Calculated properties

With r²SCAN on r²SCAN+rVV10 geometries, we obtain for an F atom (in a molecule with no bond to the surface; bonded to Cl; F-Cl 1.63 Å) of intact adsorbed ClF3 on fluorinated monoclinic HfO2(-111) surface (18.3 F/nm²) (coverage 0.76 per nm²) (remark: the surface is metastable, as it has a lower form; partly dissociated, with a bond stretched by over 18%; a bond of the surface opens; less sure, as electrons probably drifted into a level that the hole pulls down) a Bader charge of F (with the core hole, counting its charge) of 0.13 e and an adsorbate's gain of Bader electrons with the core hole (which overstates the charge transfer) of 0.30.